Calculated properties

At the r²SCAN level, Sr2CoB2O6 [#12] (+3% biaxial strain in the (001) plane, other dimensions held) shows a largest on-site spin moment of 2.707 Bohr magnetons.